Computed values

| formula | symmetry | case | functional | E_form [eV] |
|---|---|---|---|---|
| Mg3Sc4Al | P4/mmm | neutral Sc-on-Al antisite, 32-atom cell, from the pure elements | DFT-r2SCAN | 1.43 |